[r²SCAN] SrAgO2 (strontium silver oxide) in C2/m, monoclinic, calculated at 600 K: phonon frequency below which 50% of the heat is carried = 57 cm-1, phonon frequency below which 90% of the heat is carried = 184 cm-1
[r²SCAN] Ca3C3Se in P-6m2, hexagonal, calculated at 300 K: phonon frequency below which 50% of the heat is carried = 79 cm-1, phonon frequency below which 90% of the heat is carried = 242 cm-1
[r²SCAN+rVV10] Al5Sb3Te3 in Pmm2, orthorhombic, calculated at 300 K: phonon frequency below which 50% of the heat is carried = 49 cm-1, phonon frequency below which 90% of the heat is carried = 94 cm-1
[r²SCAN+rVV10] BaLa2Se4 (barium lanthanum selenide) in I-42d, tetragonal, calculated at 300 K: phonon frequency below which 50% of the heat is carried = 45 cm-1, phonon frequency below which 90% of the heat is carried = 124 cm-1
[r²SCAN] BiInTa2O8 (bismuth indium tantalum oxide) in P-1, triclinic, calculated at 600 K: phonon frequency below which 50% of the heat is carried = 56 cm-1, phonon frequency below which 90% of the heat is carried = 408 cm-1
[r²SCAN] Ba2LaAg5S6 (barium lanthanum silver sulfide) in C2/m, monoclinic, calculated at 300 K: phonon frequency below which 50% of the heat is carried = 30 cm-1, phonon frequency below which 90% of the heat is carried = 121 cm-1
[r²SCAN] GeO in P212121, at 600 K: phonon frequency below which 50% of the heat is carried = 46 cm-1, phonon frequency below which 90% of the heat is carried = 174 cm-1
[r²SCAN+U] ZnCoFe4O8 (zinc cobalt iron oxide) in F-43m, cubic, calculated at 600 K: phonon frequency below which 50% of the heat is carried = 60 cm-1, phonon frequency below which 90% of the heat is carried = 155 cm-1
[r²SCAN+U] CsCr(CO3)2 in R-3, at 300 K: phonon frequency below which 50% of the heat is carried = 76 cm-1, phonon frequency below which 90% of the heat is carried = 223 cm-1
[r²SCAN+rVV10] chalcopyrite-ordered In0.5Ga0.5As, calculated at 600 K: phonon frequency below which 50% of the heat is carried = 38 cm-1, phonon frequency below which 90% of the heat is carried = 104 cm-1
[r²SCAN] LiBa2B5O10 in P21/m, monoclinic, calculated at 600 K: phonon frequency below which 50% of the heat is carried = 64 cm-1, phonon frequency below which 90% of the heat is carried = 702 cm-1
[r²SCAN] BiCuO3 in Pnma, at 600 K: phonon frequency below which 50% of the heat is carried = 44 cm-1, phonon frequency below which 90% of the heat is carried = 276 cm-1
[r²SCAN] Ba3In(BO3)3 in R-3, rhombohedral, calculated at 600 K: phonon frequency below which 50% of the heat is carried = 47 cm-1, phonon frequency below which 90% of the heat is carried = 105 cm-1
[r²SCAN+U+rVV10] Co2(TeO3)Cl2 in P21/m, monoclinic, calculated at 300 K: phonon frequency below which 50% of the heat is carried = 42 cm-1, phonon frequency below which 90% of the heat is carried = 158 cm-1
[r²SCAN] CaO in P63/mmc, at 600 K: phonon frequency below which 50% of the heat is carried = 106 cm-1, phonon frequency below which 90% of the heat is carried = 248 cm-1
[r²SCAN] Ta3Al2C (tantalum aluminum carbide) in P4132, cubic, calculated at 300 K: phonon frequency below which 50% of the heat is carried = 66 cm-1, phonon frequency below which 90% of the heat is carried = 116 cm-1
[r²SCAN] MgSnF6 (magnesium tin fluoride) in R-3, rhombohedral, calculated at 300 K: phonon frequency below which 50% of the heat is carried = 68 cm-1, phonon frequency below which 90% of the heat is carried = 189 cm-1
[r²SCAN] SmSnF7 (samarium tin fluoride) in P21/c, monoclinic, calculated at 300 K: phonon frequency below which 50% of the heat is carried = 38 cm-1, phonon frequency below which 90% of the heat is carried = 117 cm-1
[r²SCAN+U] BaNiF5 (barium nickel fluoride) in P212121, orthorhombic, calculated at 300 K: phonon frequency below which 50% of the heat is carried = 45 cm-1, phonon frequency below which 90% of the heat is carried = 99 cm-1
[r²SCAN+rVV10] InTe2Se in P21/m, monoclinic, calculated at 300 K: phonon frequency below which 50% of the heat is carried = 52 cm-1, phonon frequency below which 90% of the heat is carried = 103 cm-1
[r²SCAN] Ca2PdO4 (calcium palladium oxide) in Pbam, orthorhombic, calculated at 600 K: phonon frequency below which 50% of the heat is carried = 100 cm-1, phonon frequency below which 90% of the heat is carried = 303 cm-1
[r²SCAN+rVV10] intermetallic SrCaAgBi in F-43m, cubic, calculated at 300 K: phonon frequency below which 50% of the heat is carried = 30 cm-1, phonon frequency below which 90% of the heat is carried = 109 cm-1
[r²SCAN+rVV10] Bi4SnSe7 in P-3m1, at 300 K: phonon frequency below which 50% of the heat is carried = 25 cm-1, phonon frequency below which 90% of the heat is carried = 97 cm-1
[r²SCAN] CaPtF6 (calcium platinum fluoride) in P-31c, trigonal, calculated at 300 K: phonon frequency below which 50% of the heat is carried = 42 cm-1, phonon frequency below which 90% of the heat is carried = 226 cm-1